Simulation summary

## Hf3SSeTe4 (space group P3m1, #156), biaxial ε_∥ = -1.6%, (0001) plane
mTASK results
calculated band gap: 0.0 eV